Simulation summary

Task: estimate the r²SCAN result for Cs2LiInI4 (P2/m).
Answer: lowest Γ-point phonon frequency excluding acoustic modes (imaginary reported as negative) -112.6 cm^-1, relative permittivity εr (electronic contribution, averaged over directions) 3.525 and orientationally averaged refractive index in the long-wavelength limit 1.878

Q: What does GGA-PBEsol give for CsNaOsO4 (I-4) (remark: doubtful)?
A: The εs is 4.9.

Q: What does HISS give for VNbC2 (P-6m2) (on the lattice of TaNbC2)?
A: The mean density of states in a window of roughly ±0.2 eV centred on EF is 0.494 states/eV per atom and the average vF is 5.128 10⁵ m/s.

Q: What does DFT-LDA give for InGa2Sn (Fm-3m) (remark: doubtful)?
A: The mean density of states in a window of roughly ±0.2 eV centred on EF is 0.370 states/eV per atom.

Task: estimate the r2SCAN+rVV10 result for Cs2MgPbS4 (I-42m).
Answer: volume 29.8 Å^3/atom

Q: What does GW (G0W0 from HSE06) give for B5N3PAs (Imm2) (+0.75% shear, axes [001] and [100])?
A: The calculated bandgap energy is 1.61 eV.

Q: What does MS0 give for Nb6As5P (P-62m) (lattice fixed to that of Mo6As5P)?
A: The mean density of states in a window of roughly ±0.4 eV centred on EF is 0.261 states/eV per atom.

Task: estimate the HSE06+D3(BJ) result for La4Se3SAt4 (Cm).
Answer: formation energy per atom -2.12 eV/atom

Q: What does SevenNet-0 (machine-learned potential) give for BaRuNiAs2 (I-4m2) (remark: doubtful: it relaxed to a cell whose proportions differ from the given one's by over 8%)?
A: The lowest Γ-point phonon frequency excluding acoustic modes (imaginary reported as negative) is 64.79 cm^-1.

Q: What does GGA-PBEsol give for Ti3Nb3Ir2 (Pmm2)?
A: The electron-phonon resistivity at 300 K is 32.5 μΩ cm.

Q: What does r²SCAN give for Cs2CdS2 (Ibam) ((010) in-plane biaxial strain of -1.6%) (remark: without LO-TO splitting)?
A: The highest Γ-point phonon frequency is 274 cm^-1.

Q: What does CAM-B3LYP+SOC give for CsBrF2 (P63/mmc)?
A: The calculated bandgap energy is 7.94 eV.